Calculated properties

rhombohedral SnV2I6 (space group R3m), ion: I, by: vacancy, directions: 1 by a search for hops corrected in HSE06 (with a learned potential, which alone relaxed some or all structures) (remark: here with no correction for the supercell's size) => migration barrier for I by vacancies along the easiest path, by HSE06 1.56 eV